First-principles data

Calculations on the dissociative attachment process e + CoOBr2 → O⁻ + CoBr2 in the gas phase with ωB97M-V//ωB97X-D3(BJ) (remark: not checked against measurements; unsure, as CCSD(T) disagrees) yield a 0 K thermochemical limit for the reaction of -0.10 eV.